{"compound": "a-HfO2 slab with 6.7 surface OH per nm²", "system": "reaction Si(nPr)Cl3 → Si(nPr)Cl2* + Cl* (Si(nPr)Cl3 = trichloro(propyl)silane), 1.19 nm² cell", "method": "ωB97M-V//r2SCAN+rVV10", "remark": "not checked against measurements; one patch of a glass that a learned potential made; other bonds change too", "energy change of reaction from isolated reactants to adsorbed products [eV]": -1.85}